Simulation summary

crystal; symmetry; system; experiment; functional; remark; result
VPt4SSe9; P3m1; neutral Pt vacancy (site 3 of 4), 45-atom cell; -; HSE06+D3(BJ); doubtful: the run may have ended in a false, metastable or unconverged electronic or spin state; net μ_spin per cell 2.277 Bohr magnetons
Sc3SiSe; P21/m; (100) surface, 14.9 Å film; -; DFT-r2SCAN; -; WF 3.03 eV
Ag5Cu4(100); Fmm2; 7.8 Å thick film; -; DFT-r2SCAN; -; surface energy σ 1.20 J/m²
WGe2; I4/mmm; -; -; SOGGA11; -; density of electronic states g(E) within roughly 0.4 eV on either side of the Fermi level 0.264 states/eV per atom
SrAl4O7; C2/c; Zr substituting for Al (site 1 of 2), 1 in 8; -; DFT (LDA); doubtful: it includes the strain energy of another functional's geometry; energy of substitution 1.45 eV
NbCuSn(001); Pnma; 11.8 Å thick film; -; DFT-r2SCAN; -; "nearest-neighbor distance averaged over all atoms 2.607 Å; slab thickness d between the centres of the outermost atoms 9.893 Å; shortest interatomic contact 2.497 Å"
BeHgS2; Pmn2_1; -; -; TM; -; computed band gap 1.23 eV
BaLaTe2(11-20); R-3m; 4.6 Å thick film; -; DFT-PBEsol; -; WF 2.55 eV
Fe6Al2B; P-62m; -; -; DFT-PBEsol; -; "density of electronic states g(E) within roughly 0.4 eV on either side of the Fermi level 0.727 states/eV per atom; spin polarisation in the vicinity of the Fermi level -28.69 %; maximum local spin moment 2.218 Bohr magnetons"
La3NPBi; P2_1/m; -; -; optPBE-vdW; -; computed band gap 0.00 eV
Y4AuAl3(110); P4/mmm; 12.6 Å thick film; -; DFT-HSE06; doubtful: it includes the strain energy of another functional's geometry; surface energy σ 1.12 J/m²
Hf2Si; -; (10-10) film, about 12 Å thick; -; rev-vdW-DF2; -; WF 4.11 eV
In5N4P(11-20); R3m; 5.4 Å thick film; -; DFT-r2SCAN; -; electron affinity (EA) 4.53 eV
ScTaCr4; F-43m; neutral missing Sc atom (VSc), 24-atom supercell; -; PBEsol+DMFT; -; "maximum dynamically screened moment of a d shell in the paramagnetic state 0.211 Bohr magnetons; max. instantaneous d moment 2.047 Bohr magnetons"
CuGe2P3; Cc; B substituting for Ge (site 1 of 2), 1 in 12; undoped CuGe2P3 (phase not stated): band gap 0.9 eV (298 K); DFT-r2SCAN; -; "computed width of the largest electronic gap close to EF 0.210 eV; computed energy gap between occupied and unoccupied states 0.000 eV"
Ta5B2P; Fmmm; neutral missing Ta atom (VTa) (9-fold site), 32-atom supercell; -; TM; -; density of electronic states g(E) within roughly 0.4 eV on either side of the Fermi level 0.319 states/eV per atom
In7GaSe5S3; Pm; nanosheet, number of layers: 2; -; rVV10; -; average electron effective mass 0.16 m0
Ba2Cu3NiP8; P-4m2; -; -; SOGGA; -; "density of electronic states g(E) within roughly 0.4 eV on either side of the Fermi level 0.215 states/eV per atom; excess enthalpy over a mechanical mixture of I4/mmm BaNi2P4 and I4/mmm BaCu2P4 -15.13 meV per atom"
CdSnPAs; I2_12_12_1; Sb atom occupying an As lattice site (SbAs), 1 out of 8; -; optB88-vdW; -; computed energy gap between occupied and unoccupied states 0.050 eV
Cd5S2Se3(100); C2; 9.5 Å thick film; -; DFT-HSE06; -; valence band maximum below the vacuum level 6.29 eV
HfTiSnS6; P3m1; Zr atom occupying a Hf lattice site (ZrHf), 1 out of 4; -; HSE06+D3(BJ); -; "computed width of the largest electronic gap close to EF 1.079 eV; computed energy gap between occupied and unoccupied states 1.079 eV"
AgZn4; C2/m; -; -; PET-MAD-S 1.6 (machine-learned potential); without LO-TO splitting; highest phonon wavenumber at q = 0 (without LO–TO splitting) 178 cm-1
La3AgAl3Ge2; P-62m; -; -; DFT-PBEsol; -; E_form -0.62 eV/atom
SiTe; Cmc21; sheet, 1 layer; -; optPBE-vdW; -; valence band maximum below the vacuum level 4.62 eV
Na4CuAgCl6; Cmmm; -; -; DFT (LDA); doubtful: it includes the strain energy of another functional's geometry; E_form -1.44 eV/atom
Zr3Ti2N5; C2/m; -; -; HSE03; -; density of electronic states g(E) within roughly 0.4 eV on either side of the Fermi level 0.320 states/eV per atom
Ir4Co; -; (0001) slab, t_film ≈ 11 Å, surface ∥ parent {111}_cubic, outermost Ir → Pt; -; DFT-PBEsol; -; WF 5.71 eV
GeSi4O10; F222; neutral antisite Ge on the Si sublattice (GeSi), 30-atom simulation cell, with respect to the elemental phases; -; DFT-HSE06; -; defect formation enthalpy ΔHf 3.78 eV
SrNiSn2Ge; I4mm; neutral Ge vacancy, 25-atom cell; -; DFT (LDA); -; density of electronic states g(E) within roughly 0.4 eV on either side of the Fermi level 0.395 states/eV per atom
Ni3In; Pm-3m; Sc substituting for Ni, 1 in 24; -; TM; -; "density of electronic states g(E) within roughly 0.4 eV on either side of the Fermi level 0.972 states/eV per atom; spin polarisation in the vicinity of the Fermi level -21.26 %; net μ_spin per cell 3.461 Bohr magnetons; maximum local spin moment 0.344 Bohr magnetons"
lanthanum indate(11-20); P6_3/mmc; 7.6 Å thick film; -; TM; -; valence band maximum below the vacuum level 5.10 eV
GeSi13; Imm2; neutral missing Si atom (VSi) (site 5 of 7), 70-atom cell, Ge-rich growth conditions; -; SevenNet-l3i5 (machine-learned potential); -; defect formation enthalpy ΔHf 2.08 eV